r2SCAN+rVV10+SOC run on BiS6SbSc2 (Cm, monoclinic), lattice fixed to that of Sc2BiSbSe6 finished: me* = 1.28 m0
DFT (LDA) run on CaPdO3 (P63/mmc) finished: me* = 0.87 m0
HSE06+D3(BJ) run on C4H4TlI3N2 (P-1), +1.5% uniaxial strain along [010] (remark: doubtful) finished: me* = 1.92 m0
DFT-PBEsol run on LaScAl2O6 (Imm2), +1.6% biaxial strain in the (001) plane, other dimensions held finished: me* = 1.63 m0
HLE17 run on Cd5BeSSe5 (P3m1) finished: me* = 0.17 m0
DFT-HSE06 run on Ba2BrInO3 (P4/nmm, tetragonal) finished: me* = 0.34 m0
PBEsol+D3 run on carbon dioxide-III finished: me* = 1.61 m0
DFT-r2SCAN run on Be4MgSSe4 (R3m, rhombohedral), (10-10) biaxial strain, ε = +1% finished: me* = 0.38 m0
DFT (LDA) run on chalcopyrite AGSe, +0.75% [110]/[001] shear strain (remark: doubtful: the gap is so narrow that the bands may be inverted) finished: me* = 0.04 m0
r2SCAN+D3(BJ) run on C8H16N2O8S2 (P-1, triclinic) (remark: doubtful) finished: me* = 3.97 m0
DFT-PBEsol run on AgAl3P2Se2 (P-4m2, tetragonal), lattice fixed to that of AgAl3As2Se2 finished: me* = 0.15 m0
rVV10 run on C18H12N4 (P-1, triclinic) (remark: doubtful) finished: me* = 1.36 m0